Simulation summary

Formula & Symmetry & Case & Theory & Remark & Result \\
\hline
Pd-Cu compound Pd$_{3}$Cu & Cmmm, No. 65 & +1.6% biaxial strain in the (001) plane & PET-OMAD-S (machine-learned potential) & - & E$_{strained}$ − E$_{unstrained}$ 5.802 meV/atom; direction-averaged in-plane stress σ$_{ip}$ (positive for tension) 4.194 GPa \\
Cr-Fe compound CrFe$_{4}$ & C2/m, No. 12 & +3.6% uniaxial strain along [001], other dimensions held & MEAM (force field) & - & E$_{strained}$ − E$_{unstrained}$ 14.26 meV/atom; stress along the uniaxial loading direction (positive for tension) 10.18 GPa \\
Sr$_{3}$P$_{4}$ (strontium phosphide) & Fdd2, No. 43 & +1.5% uniaxial strain along [001] & PET-OMAD-S (machine-learned potential) & - & E$_{strained}$ − E$_{unstrained}$ 1.305 meV/atom; stress along the uniaxial loading direction (positive for tension) 1.094 GPa \\
Co-Pd compound Co$_{6}$Pd & C2/m, No. 12 & -2% biaxial strain in the (100) plane & PBEsol & doubtful & E$_{strained}$ − E$_{unstrained}$ 8.909 meV/atom \\
Sr$_{3}$MgNb$_{2}$O$_{9}$ (strontium magnesium niobium oxide) & P-3m1, No. 164 & +1% uniaxial strain along [11-20], other dimensions held & PBE & - & E$_{strained}$ − E$_{unstrained}$ 0.989 meV/atom; stress along the uniaxial loading direction (positive for tension) 2.360 GPa \\
cubic SrTiO$_{3}$ & - & +2.4% uniaxial strain along [111], other dimensions held & PBEsol & - & E$_{strained}$ − E$_{unstrained}$ 7.079 meV/atom; stress along the uniaxial loading direction (positive for tension) 7.717 GPa \\
PtSSe & - & sheet, +2% biaxial strain in its plane & GFN1-xTB (tight binding) & - & E$_{strained}$ − E$_{unstrained}$ 6.785 meV/atom; mean in-plane 2D stress (positive = tensile) 1.380 N/m \\
Ga$_{5}$Al$_{3}$Se$_{8}$ (gallium aluminum selenide) & P3m1, No. 156 & +2% biaxial strain in the (0001) plane, other dimensions held & PET-OMat-S+D3(BJ) (machine-learned potential) & - & E$_{strained}$ − E$_{unstrained}$ 6.881 meV/atom; direction-averaged in-plane stress σ$_{ip}$ (positive for tension) 2.156 GPa \\
LiCuIn$_{2}$Se$_{4}$ (lithium copper indium selenide) & I-4, No. 82 & -1.5% biaxial strain in the (001) plane & PET-OMat-S (machine-learned potential) & - & E$_{strained}$ − E$_{unstrained}$ 1.745 meV/atom; direction-averaged in-plane stress σ$_{ip}$ (positive for tension) -0.727 GPa \\
Nb-Mn-Co-Al compound NbMnCoAl & F-43m, No. 216 & -1.5% biaxial strain in the (001) plane & MACE-MPA-0 (machine-learned potential) & - & E$_{strained}$ − E$_{unstrained}$ 5.290 meV/atom; direction-averaged in-plane stress σ$_{ip}$ (positive for tension) -4.258 GPa \\
antiperovskite Sr3SnO & Pm-3m & -3% uniaxial strain along [110] & r2SCAN & - & E$_{strained}$ − E$_{unstrained}$ 7.778 meV/atom; stress along the uniaxial loading direction (positive for tension) -3.034 GPa \\
In3P2Sb & P3m1 & -2% biaxial strain in the (0001) plane & LDA & - & E$_{strained}$ − E$_{unstrained}$ 8.819 meV/atom; direction-averaged in-plane stress σ$_{ip}$ (positive for tension) -2.605 GPa \\